r2SCAN run on 4H-SiC, As_{Si}-N_{C} complex, most stable configuration of each charge state (remark: not checked against measurements) finished: lowest eigenvalue of the elastic dipole tensor in charge state +1, with the Fermi level at the VBM (positive for lattice expansion) = -2.8 eV, intermediate principal value of the force dipole tensor (elastic dipole, positive for dilation of the crystal) in the +1 charge state, EF at the valence band top = 2.2 eV, P1 in the +1 charge state for EF = Ev (elastic dipole principal values ordered P1 ≥ P2 ≥ P3, positive for dilatation of the crystal) = 14.6 eV
r2SCAN run on wurtzite AlN (space group P63mc), C on N's site next to Zr on Al's site, in its lowest form at each charge (remark: not checked against measurements) finished: minimum principal component of the elastic dipole tensor for q = 0 (positive = expansive) = 9.4 eV, intermediate eigenvalue of the elastic dipole tensor in charge state 0 (positive for lattice expansion) = 19.1 eV, maximum eigenvalue of the elastic dipole tensor Pij for q = 0 (positive = expansive) = 19.1 eV